Simulation summary

Compound	Symmetry	Theory	Bulk modulus [GPa]
CaSc2O4	Pnma	r²SCAN	158
Mg2SeS	P-4m2	r²SCAN	54
HgAl2S4	Fd-3m	r²SCAN	88
Mg4Rh7P6	Im-3m	r²SCAN	167
KAlTe2	I4/mcm	r2SCAN+rVV10	24
TaMnCo4	F-43m	r²SCAN	197
Sc2Ni2Sn	P4/mbm	r²SCAN	112
In2Te	P-3m1	r2SCAN+rVV10	32
BaRh2Si9	C2/c	r²SCAN	119
InGa2AlO6	P-1	r²SCAN	170
MnF3	C2/c	r2SCAN+U	26
Fe7Ti5O18	P1	r2SCAN+U	188
P4N4F8	P21/c	r2SCAN+rVV10	15
K3PtH5	P4/mbm	r²SCAN	20
K2ZnCr4O14·2H2O	P-1	r2SCAN+rVV10	33
CeNi4Ga	Cmmm	r²SCAN	155